Task: estimate the r2SCAN result for zincblende ZnS.
Answer: bulk modulus B 79 GPa
Experimentally, it has a bulk modulus of 76.5 GPa (cubic, single crystal, 293 K, from single-crystal elastic constants).

Task: estimate the r2SCAN, with the LDA for the positron result for Ta4CN in P-3m1.
Answer: defect-free positron lifetime τ_bulk 118 ps

Q: What does r2SCAN+rVV10 give for cubic NaBr(110) deposited on cubic Y3Al5O12(110)?
A: The minimum atom–atom distance between film and substrate is 2.16 angstrom.

Task: estimate the r2SCAN result for Sc3GaO in Pm-3m.
Answer: shear modulus 74 GPa and Young modulus 182 GPa

Q: What does HSE06 + SOC give for the Al0.5In0.5As–GaSb0.625As0.375 heterointerface, pseudomorphic on InP(001)?
A: The ΔEc (GaSb0.625As0.375 relative to Al0.5In0.5As) is 0.0223 eV, the ΔEv (Al0.5In0.5As relative to GaSb0.625As0.375) is -0.804 eV, the calculated band gap Eg of Al0.5In0.5As is 1.43 eV and the calculated band gap Eg of GaSb0.625As0.375 is 0.648 eV.

Task: estimate the r2SCAN+rVV10 result for cubic SrZrO3(110) deposited on cubic GaAs(110).
Answer: work of separation W_sep 1.36 J m-2, minimum atom–atom distance between film and substrate 1.89 angstrom and interface dipole -0.981 eV

Task: estimate the r2SCAN+rVV10 with HSE06 band edges result for antifluorite Mg2Si(111)/cubic C(111).
Answer: ΔEc (Mg2Si relative to C) -3.91 eV

Task: estimate the r2SCAN+rVV10 result for rhombohedral CuAlO2(01-12) deposited on cubic CdTe(100).
Answer: work of separation W_sep 0.412 J m-2, minimum atom–atom distance between film and substrate 2.39 angstrom and interface dipole -0.498 eV

Q: What does r2SCAN+rVV10 give for bcc Mo(111) deposited on cubic ZnS(111)A, coincidence cell 2 (remark: this method failed a lab check: work of separation)?
A: The work of separation W_sep is 2.23 J m-2.

Task: estimate the r2SCAN+rVV10 result for Pbcn FeAl3Si2(110) on F-43m CuI(110), fit 2.
Answer: minimum atom–atom distance between film and substrate 2.36 angstrom and interface dipole -0.618 eV

Q: What does r2SCAN+rVV10 with HSE06 band edges give for trigonal SnS2(0001)/rhombohedral Sb2Te2Se(0001)?
A: The ΔEv (SnS2 relative to Sb2Te2Se) is -2.16 eV and the ΔEc (SnS2 relative to Sb2Te2Se) is -0.0836 eV.

Task: estimate the r2SCAN+rVV10 with HSE06 band edges result for Fm-3m Li2O(111) on R-3m LiCoO2(0001).
Answer: ΔEv (Li2O relative to LiCoO2) 0.232 eV and ΔEc (Li2O relative to LiCoO2) 2.65 eV
Measurements on the interface of Li2O with LiCoO2 find a valence band offset of 1.4 eV (in size, film, Li2O sputter-deposited on LiCoO2, XPS core levels).

Q: What does r2SCAN+rVV10 give for tetragonal TiSb2(110) deposited on hexagonal AlN(11-20)?
A: The minimum atom–atom distance between film and substrate is 1.98 angstrom and the interface dipole is 0.780 eV.

Task: estimate the r2SCAN+rVV10 result for Fm-3m NbC(100) on R-3m RbSmSe2(10-14) (remark: this method failed a lab check: work of separation).
Answer: work of separation W_sep 0.629 J m-2

Task: estimate the r2SCAN+rVV10 result for P63/mmc La(0001) on Fm-3m CaO(100).
Answer: minimum atom–atom distance between film and substrate 2.59 angstrom and interface dipole 2.43 eV

Task: estimate the r2SCAN+rVV10 with HSE06 band edges result for hexagonal BeO(10-10)/cubic NaBr(100).
Answer: ΔEv (BeO relative to NaBr) -1.14 eV and ΔEc (BeO relative to NaBr) 3.11 eV

Task: estimate the r2SCAN+rVV10 result for antifluorite K2Te(110) deposited on cubic MgAl2O4(110).
Answer: work of separation W_sep 0.773 J m-2, minimum atom–atom distance between film and substrate 2.50 angstrom and interface dipole -1.52 eV

Task: estimate the r2SCAN+rVV10 result for fluorite CaF2(110) deposited on rhombohedral CdCN2(11-20).
Answer: work of separation W_sep 0.539 J m-2, minimum atom–atom distance between film and substrate 2.32 angstrom and interface dipole -0.910 eV

Q: What does r2SCAN+rVV10 with HSE06 band edges give for P-3m1 Nd2O3(0001) on Cmce P(010) (remark: 4f levels left out)?
A: The ΔEv (Nd2O3 relative to P) is -2.19 eV and the ΔEc (Nd2O3 relative to P) is 2.69 eV.

Task: estimate the r2SCAN+rVV10 with HSE06 band edges result for F-43m ZnTe(110) on P41212 TeO2(101).
Answer: ΔEv (ZnTe relative to TeO2) 2.30 eV and ΔEc (ZnTe relative to TeO2) 0.207 eV

Task: estimate the r2SCAN result for CaCdHf2O6 in R-3.
Answer: shear modulus 59 GPa and Young modulus 156 GPa

Q: What does a dielectric-dependent hybrid + SOC give for the AgNbO3–KNbO3 heterointerface, pseudomorphic on AgNbO3(001) (remark: this method failed a lab check: barrier for electrons)?
A: The ΔEc (KNbO3 relative to AgNbO3) is -0.0646 eV.

Q: What does r2SCAN give for Ba7SrPb4Ti4O24 in R-3m?
A: The volume per atom is 14.1 Å³ per atom.

Task: estimate the r2SCAN+rVV10 with HSE06 band edges result for zinc-blende AlSb(110)/cubic CuI(110).
Answer: ΔEv (AlSb relative to CuI) 0.762 eV and ΔEc (AlSb relative to CuI) -0.239 eV